Computed values

We ran PBEsol ΔSCF on r2SCAN geometries on a Ga self-interstitial in GaP (charge +3, atom: P with 5 Ga at 2.38 to 2.53 Å, 2.4 Å from the defect) (remark: such values missed their lab check, which had only other elements; one k-point can split like atoms by about 0.3 eV; less sure, as charge may have moved towards the hole) and found that its core-level P 2p binding-energy shift (relative to the perfect crystal) is 1.12 eV.
We ran PBEsol ΔSCF on r2SCAN geometries on Sn on In's site next to a vacancy of P in zinc-blende InP (F-43m) (charge 0, atom: P with 3 In at 2.56 to 2.57 Å and 1 Sn at 2.64 Å, 2.6 Å from the defect) (remark: such values missed their lab check, which had only other elements; one k-point can split like atoms by about 0.3 eV) and found that its core-level P 2p binding-energy shift (relative to the perfect crystal) is -0.03 eV.